{"compound": "InGaZnO4 (amorphous, quench rate = 3 K/ps)", "system": "Ga atom (bonded to 4 O; 2.37 Å from the defect) at interstitial H (charge +1; as a hydroxyl; nearest metals Ga at 2.3 Å, Ga at 2.4 Å, In at 2.6 Å, Ga at 3.0 Å and Ga at 3.0 Å)", "method": "r2SCAN", "remark": "not checked against measurements; a learned potential made the glass; without the cell's charged background, about 0.2 eV higher per unit of positive charge; with the core hole its sign may differ", "initial-state gallium 1s core-electron binding energy minus its mean value in the film without defects [eV]": 0.09, "Ga 1s binding energy shift in the initial-state approximation, relative to the same atom without the defect [eV]": 0.32}
{"compound": "splitting of chemisorbed MoOCl4 into adsorbed MoCl4 and an oxygen adatom on Si-terminated Mo3Si(110)", "method": "RPBE//rev-vdW-DF2", "remark": "this method puts whole depositions too far uphill", "reaction energy for separately adsorbed reactants and products [eV]": -0.07}
{"compound": "amorphous oxide of Ga and Zn in the atomic ratio 1:1", "system": "O atom (bonded to 2 Ga and 1 Zn; 3.51 Å from the defect) at interstitial H (charge -1; as H on metal; nearest metals Ga at 1.6 Å, Ga at 2.2 Å, Ga at 3.0 Å, Zn at 3.1 Å and Zn at 3.3 Å)", "method": "LAK on r²SCAN geometries", "remark": "such values missed their lab check; a learned potential made the glass; usually not the lowest form at this charge", "¹⁷O quadrupole coupling C_Q (eQV_zz/h) [MHz]": 4.71}
{"compound": "2×1-reconstructed Si(001) with rebonded SB steps, otherwise H-terminated", "system": "reaction SiH3* + H* → SiH2* + H2(g) (elimination from an adsorbed fragment; the group's H leaves with the other site's H) at two neighbouring rebonded atoms at a step's foot (Si-SiH3 and Si-H), 4.73 nm² supercell", "method": "transition-state theory on RPBE//r²SCAN+rVV10", "remark": "not checked against measurements", "log10 k (k in s⁻¹) at 400 °C": -8.6, "log10 k (k in s⁻¹) at 600 °C": -3.7, "log10 k (k in s⁻¹) at 800 °C": -0.7, "log10 k (k in s⁻¹) at 1000 °C": 1.5}
{"compound": "β-silicon nitride", "space_group": "P63/m, no. 176", "system": "Au incorporated on the Si sublattice (Au_Si), charge state 0, total spin 1/2, approximate point group C1", "method": "HSE06", "remark": "the ground state is unsure", "total spin population on the Au atoms [electrons]": 0.28, "total spin population on the N atoms [electrons]": 0.69, "total spin population on the Si atoms [electrons]": 0.04}
{"compound": "amorphous WO3 with 4.1 OH per nm² (a model of tungsten's native oxide)", "system": "reaction O-H* + HfCp2Me2 → O-Hf(C5H5)2Me* + CH4 (HfCp2Me2 = bis(cyclopentadienyl)dimethylhafnium), 1.46 nm² cell", "method": "r²SCAN+rVV10", "remark": "this method missed its lab check on barriers; a lower path may exist; one patch of a glass that a learned potential made", "transition-state energy relative to the adsorbed state [eV]": 0.13, "transition-state energy relative to the separated reactants [eV]": -0.81}
{"compound": "interstitial O in a stack of amorphous HfO2 between W(110) electrodes with 6.2 more O per nm²", "system": "1.3 Å from the electrode's outer plane at interface 1, 8.8×10¹³ per cm²", "method": "r2SCAN", "remark": "one site in one model", "electrons donated by the defect to the electrode (Bader)": -1.00, "d(O–W), shortest bond of the O atom [Å]": 2.03, "charge state of the O atom by Bader charge partitioning [e]": -1.14}
{"compound": "In-Ga-Zn oxide (amorphous, 5:1:3 metal atomic ratio)", "system": "O atom (neighbours Zn at 2.07 Å (which has 4 O), In at 2.09 Å (6 O), In at 2.11 Å (6 O), In at 2.20 Å (5 O); 2.5 Å from the defect) at interstitial H (charge -1; as H on metal; nearest metals Zn at 1.7 Å, In at 2.0 Å, In at 3.0 Å, Zn at 3.1 Å and In at 3.5 Å)", "method": "r²SCAN ΔSCF", "remark": "not checked against measurements; a learned potential made the glass; usually not the lowest form at this charge; without the cell's charged background, about 0.2 eV higher per unit of positive charge", "ΔBE(O 1s) relative to the O mean in the defect-free film [eV]": -0.64}
{"compound": "amorphous In2O3", "system": "In atom (bonded to 5 O; to 6 O without the defect; 2.56 Å from the defect) at interstitial H (charge -1; as a hydroxyl; nearest metals In at 2.6 Å, In at 2.6 Å, In at 2.8 Å, In at 2.9 Å and In at 3.0 Å)", "method": "r2SCAN", "remark": "not checked against measurements; a learned potential made the glass; it may ionize in a larger cell; metals trap two of the electrons, and in HSE06 such forms are almost never as stable as charge +1; includes a lasting rearrangement of the glass; without the cell's charged background, about 0.2 eV higher per unit of positive charge; with the core hole its sign may differ", "initial-state indium 1s core-electron binding energy minus its mean value in the film without defects [eV]": 0.21, "In 1s binding energy shift in the initial-state approximation, relative to the same atom without the defect [eV]": 0.27}
{"compound": "monoclinic hafnia", "system": "La–vacancy complex (La_Hf–V_O), charge 0, spin 1/2, on the O site with 3 Hf at a mean 2.08 Å, about C1 symmetry, nucleus: Hf with 6 O at 2.01 to 2.24 Å, 3.57 Å from the atom with the most spin", "method": "DD-PBE0 on HSE06 geometries", "remark": "hardly checked against measurements for such a metal; the orbital term is left out, and may be large; the isotropic part lacks core polarization", "Hf-177 isotropic HFCC [MHz]": 110, "¹⁷⁷Hf anisotropic hyperfine parameter b (A∥ = a + 2b) [MHz]": 13.0}
{"compound": "Ir(CH2CHCHCH2)* + O* → Ir(CH2CHCCH2)* + OH* on Ir(111)", "method": "harmonic transition-state theory on RPBE//rev-vdW-DF2", "log10 of the forward reaction rate per site in s⁻¹ at unit coverages and 200 °C": -6.6, "log10 of the forward reaction rate per site in s⁻¹ at unit coverages and 300 °C": -3.3, "log10 of the forward reaction rate per site in s⁻¹ at unit coverages and 400 °C": -0.9, "log10 of the reverse rate constant in s⁻¹ at 300 °C, per site at unit coverages": 4.1}
{"compound": "α-cristobalite SiO2(101) with a surface NH2 density of 4.9 nm⁻²", "system": "band of the wag of NH2 bonded to Hf and Si (one mode per cell) at the reacting site after the step N-H* + Hf(NEtMe)4 → N-Hf(NEtMe)3* + HNEtMe, 1.6 nm² surface cell", "method": "r²SCAN+rVV10", "remark": "one of several forms of this termination; the product may have lower forms", "contribution of the assigned motion to the band [%]": 60}